r2SCAN predicts that Sc11Ge10 [I4/mmm] has an enthalpy of formation of -0.89 eV per atom.

r2SCAN predicts that YCoSn [Pnma] has a magnetic moment of 0.00 μ_B/atom.

r2SCAN gives the Cd3GaO4 (010) surface [Pmn2_1] an E_surf of 0.63 J m-2.

r2SCAN gives the Lu5Pd2Bi (112) surface [I4/mcm] an E_vac − EF of 3.09 eV.

r2SCAN+rVV10 predicts that BiTeSe3 [P2_1/m] has an enthalpy of formation of -0.10 eV per atom.

r2SCAN predicts that Ga2Se5 [C2/m] has an electronic contribution to the dielectric constant from r2SCAN of 9.46.

r2SCAN gives the (011) surface of YCoNi [Imma] (remark: perhaps lowered by a distortion) an E_surf of 1.46 J m-2.

r2SCAN+rVV10 gives the Au3F8 (100) surface [P2_1/c] an IP of 8.20 eV.